First-principles data

orthorhombic EuNiGe₂ (#63) | DFT (r2SCAN) | abs(C_Q) for Ni 7.35 MHz | highest pure quadrupole resonance frequency of nickel 4.18 MHz
monoclinic BaLaN₄ (#5) | DFT (r2SCAN) | abs(C_Q) for La 47.0 MHz | highest pure quadrupole resonance frequency of lanthanum 10.0 MHz
monoclinic RbKCoO₃ (#11) | r²SCAN+U | abs(C_Q) for K 3.73 MHz | highest pure quadrupole resonance frequency of potassium 1.87 MHz | V_zz(Co) 7.45 ×10²¹ V/m² | quadrupole asymmetry parameter for cobalt 0.14 | abs(C_Q) for Co 75.7 MHz | highest pure quadrupole resonance frequency of cobalt 16.2 MHz
hexagonal Zr₆CoIn₂ (#189) | DFT (r2SCAN) | abs(C_Q) for In 292 MHz | highest pure quadrupole resonance frequency of indium 48.7 MHz
CuPt-ordered InGaP2 (R3m) | DFT (r2SCAN) | abs(C_Q) for Ga 5.90 MHz | highest pure quadrupole resonance frequency of gallium 2.95 MHz
cubic PtBiAs (#198) | DFT (r2SCAN) | abs(C_Q) for As 10.3 MHz | highest pure quadrupole resonance frequency of arsenic 5.16 MHz
rhombohedral SrMn(SO₄)₂ (#148) | r²SCAN+U | abs(C_Q) for Mn 9.50 MHz | highest pure quadrupole resonance frequency of manganese 2.85 MHz | V_zz(S) -0.33 ×10²¹ V/m² | quadrupole asymmetry parameter for sulfur 0.00 | abs(C_Q) for S 0.551 MHz | highest pure quadrupole resonance frequency of sulfur 0.275 MHz
Sr2CaTaO6 (P21/c) | DFT (r2SCAN) | abs(C_Q) for Ca 1.27 MHz | highest pure quadrupole resonance frequency of calcium 0.259 MHz | V_zz(Ta) -4.51 ×10²¹ V/m² | quadrupole asymmetry parameter for tantalum 0.99 | abs(C_Q) for Ta 346 MHz | highest pure quadrupole resonance frequency of tantalum 66.2 MHz
rhombohedral CoGeF₆ (#148) | r²SCAN+U | abs(C_Q) for Ge 1.68 MHz | highest pure quadrupole resonance frequency of germanium 0.279 MHz | V_zz(F) 15.8 ×10²¹ V/m² | quadrupole asymmetry parameter for fluorine 0.17
monoclinic Ba₂ZnBi₆ (#12) | r²SCAN+rVV10 | abs(C_Q) for Zn 6.35 MHz | highest pure quadrupole resonance frequency of zinc 1.75 MHz
Ti5Zn2Ga (I4/mmm) | DFT (r2SCAN) | abs(C_Q) for Ga 4.61 MHz | highest pure quadrupole resonance frequency of gallium 2.30 MHz
cubic Sr₃Ni₄Cu₄ (#217) | DFT (r2SCAN) | abs(C_Q) for Ni 6.02 MHz | highest pure quadrupole resonance frequency of nickel 3.01 MHz | V_zz(Cu) -5.33 ×10²¹ V/m² | quadrupole asymmetry parameter for copper 0.00 | abs(C_Q) for Cu 28.3 MHz | highest pure quadrupole resonance frequency of copper 14.2 MHz
monoclinic RbK₂Cu₂Cl₆ (#12) | r²SCAN+U+rVV10 | abs(C_Q) for K 0.779 MHz | highest pure quadrupole resonance frequency of potassium 0.406 MHz | V_zz(Cu) -4.25 ×10²¹ V/m² | quadrupole asymmetry parameter for copper 0.57 | abs(C_Q) for Cu 22.6 MHz | highest pure quadrupole resonance frequency of copper 11.9 MHz
BaMn(PO4)ClF (P21/c) | r²SCAN+U | abs(C_Q) for Cl 11.1 MHz | highest pure quadrupole resonance frequency of chlorine 5.59 MHz | V_zz(F) 3.19 ×10²¹ V/m² | quadrupole asymmetry parameter for fluorine 0.28
monoclinic Cu₂CdSnSe₂S₂ (#5) | DFT (r2SCAN) | abs(C_Q) for S 16.6 MHz | highest pure quadrupole resonance frequency of sulfur 8.44 MHz
hexagonal HfZn₂ (#194) | DFT (r2SCAN) | abs(C_Q) for Zn 10.8 MHz | highest pure quadrupole resonance frequency of zinc 3.25 MHz